Calculated properties

We ran B2GP-PLYP-D3(BJ)//ωB97X-D3(BJ) on the reaction MnH(CO)2(g) + e⁻ → Mn(CO)2⁺(g) + H⁻(g) + e⁻ (remark: not checked against measurements; a ground state's spin is unsure; spin-contaminated) and found that its thermodynamic threshold energy at 0 K is 8.02 eV. When an O atom (neighbours Ga at 1.91 Å (which has 5 O), Ga at 1.91 Å (5 O), In at 2.08 Å (5 O); 2.5 Å from the defect) at interstitial H (charge -1; as H on metal; nearest metals Ga at 1.6 Å, In at 1.9 Å, Ga at 2.7 Å, Zn at 3.1 Å and Ga at 3.2 Å) in amorphous In-Ga-Zn-O (In:Ga:Zn = 2:2:1) is calculated with HSE06 on r²SCAN geometries (remark: such values missed their lab check; a learned potential made the glass; usually not the lowest form at this charge), the NQCC C_Q for ¹⁷O is 3.46 MHz and the quadrupolar asymmetry parameter η_Q is 0.54. We ran a collision-limit estimate on ωB97M(2)//PBE0-D3(BJ) on the gas-phase reaction WF2(OH)4 → WF2(OH)3 + OH (remark: not checked against measurements) and found that its log10(k∞,max/s⁻¹) at 200 °C is -20.8, its log10(k∞,max/s⁻¹) at 300 °C is -14.0 and its log10(k∞,max/s⁻¹) at 400 °C is -9.3. We ran LC-ωPBE + transition-state theory with a kT/h prefactor on a Si_3≡C• defect near the interface of SiO2 on the polar faces of 4H-SiC (0.8 Å into the 4H-SiC from interface 2, the C face, (000-1), of 4H-SiC against SiO2, total charge 0, reaction: C• + HF → C-F + H) (remark: one path at one site in one model; not checked against measurements) and found that its base-10 logarithm of the zero-point-corrected forward rate in s⁻¹ at 125 °C is -20.3, its base-10 logarithm of the zero-point-corrected forward rate in s⁻¹ at 400 °C is -6.5, its log10(k_rev/s⁻¹) with zero-point energy correction at 125 °C is -4.3 and its log10(k_rev/s⁻¹) with zero-point energy correction at 400 °C is 2.9. We ran ωB97M-V//ωB97X-D3(BJ) on the gas-phase dissociative electron attachment e⁻ + WCl5(NCMe) → WCl4(NCMe) + Cl⁻ (NCMe: acetonitrile) (remark: not checked against measurements) and found that its thermodynamic threshold energy at 0 K is -1.14 eV. We ran B3LYP-D4/C-PCM on the second saddle point on the path by which water, aided by H2SO4, cleaves the Si–N bond of the silicon nitride model compound SiF3-NHSiH3 in aqueous solution (3 further explicit waters, etchant at 1 mol/L, its parts already together, associative path; at this point: H transfer) and found that its Si–N distance to the leaving group is 1.780 Å and its imaginary-mode frequency ν_i (magnitude) is 912 cm-1. When an O atom (bonded to 4 Zn at 1.91 to 2.08 Å) in amorphous InGaZnO4 generated with a cooling rate of 270 K/ps (defect-free, quenched sample 2) is calculated with LAK on r²SCAN geometries (remark: such values missed their lab check; a learned potential made the glass), the NQCC C_Q for ¹⁷O is 2.74 MHz. When the intrinsic stacking fault on (111) in silicon carbide (#216) (with 10×10²⁰ free electrons per cm³) is calculated with HSE06 on r²SCAN geometries (remark: not checked against measurements), the fault energy per unit area is 70.2 mJ/m².